DFT results

Mg₃Ag₃Zn₂ (space group Immm, #71) by r²SCAN => unscreened Drude plasma frequency ħω_p 7.93 eV, smallest principal Drude plasma energy ħω_p 7.66 eV, lowest plasmon excitation energy 9.24 eV, plasmonic quality factor −ε_1/ε_2 at 633 nm 1.0, opaque-surface solar absorptance α_sol 20 %, daylight transmittance of a 10 nm film 20 %